Cd2ZnSe3 in Imm2, temperature: 300, mass of: Zn, mass: 200.6 | Boltzmann equation in r2SCAN+rVV10, with Zn's mass set to 200.6 | share of the lattice thermal conductivity that is tunnelling between modes at 300 K by the Boltzmann equation in r2SCAN, with one element's mass changed 1.52 % | share of the heat-carrying phonons' scattering that is by four-phonon collisions at 300 K by the Boltzmann equation in r2SCAN, with one element's mass changed 33.1 % | free path beyond which half of the heat is carried at 300 K by the Boltzmann equation in r2SCAN, with one element's mass changed 138.5 nm | lattice thermal conductivity along a at 300 K by the Boltzmann equation in r2SCAN, with one element's mass changed 6.26 W/(m K) | lattice thermal conductivity along b at 300 K by the Boltzmann equation in r2SCAN, with one element's mass changed 5.52 W/(m K) | lattice thermal conductivity along c at 300 K by the Boltzmann equation in r2SCAN, with one element's mass changed 5.48 W/(m K)
chalcopyrite CuAlTe2, temperature: 300, mass of: Cu, mass: 27.0 | Boltzmann equation in r2SCAN, with Cu's mass set to 27 | share of the lattice thermal conductivity that is tunnelling between modes at 300 K by the Boltzmann equation in r2SCAN, with one element's mass changed 0.62 % | share of the heat-carrying phonons' scattering that is by four-phonon collisions at 300 K by the Boltzmann equation in r2SCAN, with one element's mass changed 21.3 % | free path beyond which half of the heat is carried at 300 K by the Boltzmann equation in r2SCAN, with one element's mass changed 431.8 nm | lattice thermal conductivity along a at 300 K by the Boltzmann equation in r2SCAN, with one element's mass changed 26.15 W/(m K) | lattice thermal conductivity along b at 300 K by the Boltzmann equation in r2SCAN, with one element's mass changed 26.15 W/(m K) | lattice thermal conductivity along c at 300 K by the Boltzmann equation in r2SCAN, with one element's mass changed 25.00 W/(m K)
Nd2GeBr2 in P-3m1, temperature: 300, mass of: Br, mass: 287.6 | Boltzmann equation in r2SCAN+rVV10, with Br's mass set to 287.6 | share of the lattice thermal conductivity that is tunnelling between modes at 300 K by the Boltzmann equation in r2SCAN, with one element's mass changed 2.89 % | share of the heat-carrying phonons' scattering that is by four-phonon collisions at 300 K by the Boltzmann equation in r2SCAN, with one element's mass changed 6.5 % | free path beyond which half of the heat is carried at 300 K by the Boltzmann equation in r2SCAN, with one element's mass changed 41.2 nm | lattice thermal conductivity along a at 300 K by the Boltzmann equation in r2SCAN, with one element's mass changed 3.26 W/(m K) | lattice thermal conductivity along b at 300 K by the Boltzmann equation in r2SCAN, with one element's mass changed 3.26 W/(m K) | lattice thermal conductivity along c at 300 K by the Boltzmann equation in r2SCAN, with one element's mass changed 0.50 W/(m K)
alpha-NaFeO2-type SrHfN2 in R-3m, temperature: 300, mass of: Hf, mass: 91.2 | Boltzmann equation in r2SCAN, with Hf's mass set to 91.2 | share of the lattice thermal conductivity that is tunnelling between modes at 300 K by the Boltzmann equation in r2SCAN, with one element's mass changed 3.92 % | share of the heat-carrying phonons' scattering that is by four-phonon collisions at 300 K by the Boltzmann equation in r2SCAN, with one element's mass changed 15.7 % | free path beyond which half of the heat is carried at 300 K by the Boltzmann equation in r2SCAN, with one element's mass changed 11.2 nm | lattice thermal conductivity along a at 300 K by the Boltzmann equation in r2SCAN, with one element's mass changed 8.26 W/(m K) | lattice thermal conductivity along b at 300 K by the Boltzmann equation in r2SCAN, with one element's mass changed 8.26 W/(m K) | lattice thermal conductivity along c at 300 K by the Boltzmann equation in r2SCAN, with one element's mass changed 7.30 W/(m K)
CaCdZn2O4 in I-42m, temperature: 300, mass of: Ca, mass: 24.3 | Boltzmann equation in r2SCAN, with Ca's mass set to 24.3 | share of the lattice thermal conductivity that is tunnelling between modes at 300 K by the Boltzmann equation in r2SCAN, with one element's mass changed 2.00 % | share of the heat-carrying phonons' scattering that is by four-phonon collisions at 300 K by the Boltzmann equation in r2SCAN, with one element's mass changed 8.0 % | free path beyond which half of the heat is carried at 300 K by the Boltzmann equation in r2SCAN, with one element's mass changed 41.9 nm | lattice thermal conductivity along a at 300 K by the Boltzmann equation in r2SCAN, with one element's mass changed 10.78 W/(m K) | lattice thermal conductivity along b at 300 K by the Boltzmann equation in r2SCAN, with one element's mass changed 10.78 W/(m K) | lattice thermal conductivity along c at 300 K by the Boltzmann equation in r2SCAN, with one element's mass changed 6.72 W/(m K)
wurtzite MgSe, temperature: 300, mass of: Se, mass: 127.6 | Boltzmann equation in r2SCAN+rVV10, with Se's mass set to 127.6 | share of the lattice thermal conductivity that is tunnelling between modes at 300 K by the Boltzmann equation in r2SCAN, with one element's mass changed 0.00 % | share of the heat-carrying phonons' scattering that is by four-phonon collisions at 300 K by the Boltzmann equation in r2SCAN, with one element's mass changed 18.0 % | free path beyond which half of the heat is carried at 300 K by the Boltzmann equation in r2SCAN, with one element's mass changed 81.1 nm | lattice thermal conductivity along a at 300 K by the Boltzmann equation in r2SCAN, with one element's mass changed 19.02 W/(m K) | lattice thermal conductivity along b at 300 K by the Boltzmann equation in r2SCAN, with one element's mass changed 19.02 W/(m K) | lattice thermal conductivity along c at 300 K by the Boltzmann equation in r2SCAN, with one element's mass changed 24.21 W/(m K)
CsVN2 in Fd-3m, temperature: 300, mass of: Cs, mass: 300.0 | Boltzmann equation in r2SCAN, with Cs's mass set to 300 | share of the lattice thermal conductivity that is tunnelling between modes at 300 K by the Boltzmann equation in r2SCAN, with one element's mass changed 15.00 % | share of the heat-carrying phonons' scattering that is by four-phonon collisions at 300 K by the Boltzmann equation in r2SCAN, with one element's mass changed 18.0 % | free path beyond which half of the heat is carried at 300 K by the Boltzmann equation in r2SCAN, with one element's mass changed 6.1 nm | lattice thermal conductivity along a at 300 K by the Boltzmann equation in r2SCAN, with one element's mass changed 8.35 W/(m K) | lattice thermal conductivity along b at 300 K by the Boltzmann equation in r2SCAN, with one element's mass changed 8.35 W/(m K) | lattice thermal conductivity along c at 300 K by the Boltzmann equation in r2SCAN, with one element's mass changed 8.35 W/(m K)
ilmenite-type NaNbO3 in R-3, temperature: 300, mass of: Na, mass: 6.9 | Boltzmann equation in r2SCAN, with Na's mass set to 6.9 | share of the lattice thermal conductivity that is tunnelling between modes at 300 K by the Boltzmann equation in r2SCAN, with one element's mass changed 5.99 % | share of the heat-carrying phonons' scattering that is by four-phonon collisions at 300 K by the Boltzmann equation in r2SCAN, with one element's mass changed 6.0 % | free path beyond which half of the heat is carried at 300 K by the Boltzmann equation in r2SCAN, with one element's mass changed 26.9 nm | lattice thermal conductivity along a at 300 K by the Boltzmann equation in r2SCAN, with one element's mass changed 7.45 W/(m K) | lattice thermal conductivity along b at 300 K by the Boltzmann equation in r2SCAN, with one element's mass changed 7.45 W/(m K) | lattice thermal conductivity along c at 300 K by the Boltzmann equation in r2SCAN, with one element's mass changed 3.25 W/(m K)
Sn(SeO4)2 in C2/c, temperature: 300, mass of: Se, mass: 32.1 | Boltzmann equation in r2SCAN+rVV10, with Se's mass set to 32.1 | share of the lattice thermal conductivity that is tunnelling between modes at 300 K by the Boltzmann equation in r2SCAN, with one element's mass changed 9.85 % | share of the heat-carrying phonons' scattering that is by four-phonon collisions at 300 K by the Boltzmann equation in r2SCAN, with one element's mass changed 15.9 % | free path beyond which half of the heat is carried at 300 K by the Boltzmann equation in r2SCAN, with one element's mass changed 21.0 nm | lattice thermal conductivity along a at 300 K by the Boltzmann equation in r2SCAN, with one element's mass changed 2.30 W/(m K) | lattice thermal conductivity along b at 300 K by the Boltzmann equation in r2SCAN, with one element's mass changed 1.27 W/(m K) | lattice thermal conductivity along c at 300 K by the Boltzmann equation in r2SCAN, with one element's mass changed 3.64 W/(m K)
CuCd2GaSe4 in I-42m, temperature: 300, grain: 20, mass of: Cd, mass: 65.4 | Boltzmann equation in r2SCAN, with Cd's mass set to 65.4 | share of the lattice thermal conductivity that is tunnelling between modes at 300 K by the Boltzmann equation in r2SCAN, with one element's mass changed 3.72 % | share of the heat-carrying phonons' scattering that is by four-phonon collisions at 300 K by the Boltzmann equation in r2SCAN, with one element's mass changed 16.7 % | free path beyond which half of the heat is carried at 300 K by the Boltzmann equation in r2SCAN, with one element's mass changed 66.4 nm | lattice thermal conductivity along a at 300 K by the Boltzmann equation in r2SCAN, with one element's mass changed 3.97 W/(m K) | lattice thermal conductivity along b at 300 K by the Boltzmann equation in r2SCAN, with one element's mass changed 3.97 W/(m K) | lattice thermal conductivity along c at 300 K by the Boltzmann equation in r2SCAN, with one element's mass changed 3.82 W/(m K)
Th3WN6 in Cmc21, temperature: 300, mass of: Th, mass: 91.2 | Boltzmann equation in r2SCAN, with Th's mass set to 91.2 | share of the lattice thermal conductivity that is tunnelling between modes at 300 K by the Boltzmann equation in r2SCAN, with one element's mass changed 6.00 % | share of the heat-carrying phonons' scattering that is by four-phonon collisions at 300 K by the Boltzmann equation in r2SCAN, with one element's mass changed 4.0 % | free path beyond which half of the heat is carried at 300 K by the Boltzmann equation in r2SCAN, with one element's mass changed 61.5 nm | lattice thermal conductivity along a at 300 K by the Boltzmann equation in r2SCAN, with one element's mass changed 5.46 W/(m K) | lattice thermal conductivity along b at 300 K by the Boltzmann equation in r2SCAN, with one element's mass changed 4.06 W/(m K) | lattice thermal conductivity along c at 300 K by the Boltzmann equation in r2SCAN, with one element's mass changed 6.63 W/(m K)
MgCd2Te3 in Imm2, temperature: 300, mass of: Cd, mass: 200.6 | Boltzmann equation in r2SCAN+rVV10, with Cd's mass set to 200.6 | share of the lattice thermal conductivity that is tunnelling between modes at 300 K by the Boltzmann equation in r2SCAN, with one element's mass changed 1.83 % | share of the heat-carrying phonons' scattering that is by four-phonon collisions at 300 K by the Boltzmann equation in r2SCAN, with one element's mass changed 22.7 % | free path beyond which half of the heat is carried at 300 K by the Boltzmann equation in r2SCAN, with one element's mass changed 173.6 nm | lattice thermal conductivity along a at 300 K by the Boltzmann equation in r2SCAN, with one element's mass changed 2.78 W/(m K) | lattice thermal conductivity along b at 300 K by the Boltzmann equation in r2SCAN, with one element's mass changed 3.55 W/(m K) | lattice thermal conductivity along c at 300 K by the Boltzmann equation in r2SCAN, with one element's mass changed 3.28 W/(m K)
SiTe in Cmc21, temperature: 300, mass of: Si, mass: 107.2 | Boltzmann equation in r2SCAN+rVV10, with Si's mass set to 107.2 | share of the lattice thermal conductivity that is tunnelling between modes at 300 K by the Boltzmann equation in r2SCAN, with one element's mass changed 0.27 % | share of the heat-carrying phonons' scattering that is by four-phonon collisions at 300 K by the Boltzmann equation in r2SCAN, with one element's mass changed 10.8 % | free path beyond which half of the heat is carried at 300 K by the Boltzmann equation in r2SCAN, with one element's mass changed 45.4 nm | lattice thermal conductivity along a at 300 K by the Boltzmann equation in r2SCAN, with one element's mass changed 11.72 W/(m K) | lattice thermal conductivity along b at 300 K by the Boltzmann equation in r2SCAN, with one element's mass changed 1.32 W/(m K) | lattice thermal conductivity along c at 300 K by the Boltzmann equation in r2SCAN, with one element's mass changed 12.32 W/(m K)
Cd2SnSiAs4 in I-4, temperature: 300, mass of: As, mass: 112.4 | Boltzmann equation in r2SCAN, with As's mass set to 112.4 | share of the lattice thermal conductivity that is tunnelling between modes at 300 K by the Boltzmann equation in r2SCAN, with one element's mass changed 1.23 % | share of the heat-carrying phonons' scattering that is by four-phonon collisions at 300 K by the Boltzmann equation in r2SCAN, with one element's mass changed 14.2 % | free path beyond which half of the heat is carried at 300 K by the Boltzmann equation in r2SCAN, with one element's mass changed 178.5 nm | lattice thermal conductivity along a at 300 K by the Boltzmann equation in r2SCAN, with one element's mass changed 6.24 W/(m K) | lattice thermal conductivity along b at 300 K by the Boltzmann equation in r2SCAN, with one element's mass changed 6.24 W/(m K) | lattice thermal conductivity along c at 300 K by the Boltzmann equation in r2SCAN, with one element's mass changed 5.49 W/(m K)
Sr3Ge2P4 in P21/c, temperature: 300, mass of: Ge, mass: 31.0 | Boltzmann equation in r2SCAN+rVV10, with Ge's mass set to 31 | share of the lattice thermal conductivity that is tunnelling between modes at 300 K by the Boltzmann equation in r2SCAN, with one element's mass changed 4.92 % | share of the heat-carrying phonons' scattering that is by four-phonon collisions at 300 K by the Boltzmann equation in r2SCAN, with one element's mass changed 4.1 % | free path beyond which half of the heat is carried at 300 K by the Boltzmann equation in r2SCAN, with one element's mass changed 70.6 nm | lattice thermal conductivity along a at 300 K by the Boltzmann equation in r2SCAN, with one element's mass changed 4.49 W/(m K) | lattice thermal conductivity along b at 300 K by the Boltzmann equation in r2SCAN, with one element's mass changed 3.97 W/(m K) | lattice thermal conductivity along c at 300 K by the Boltzmann equation in r2SCAN, with one element's mass changed 4.93 W/(m K)
Ga4GeSb2Te in I-4, temperature: 300, mass of: Ge, mass: 127.6 | Boltzmann equation in r2SCAN, with Ge's mass set to 127.6 | share of the lattice thermal conductivity that is tunnelling between modes at 300 K by the Boltzmann equation in r2SCAN, with one element's mass changed 0.72 % | share of the heat-carrying phonons' scattering that is by four-phonon collisions at 300 K by the Boltzmann equation in r2SCAN, with one element's mass changed 10.6 % | free path beyond which half of the heat is carried at 300 K by the Boltzmann equation in r2SCAN, with one element's mass changed 126.0 nm | lattice thermal conductivity along a at 300 K by the Boltzmann equation in r2SCAN, with one element's mass changed 15.17 W/(m K) | lattice thermal conductivity along b at 300 K by the Boltzmann equation in r2SCAN, with one element's mass changed 15.17 W/(m K) | lattice thermal conductivity along c at 300 K by the Boltzmann equation in r2SCAN, with one element's mass changed 13.32 W/(m K)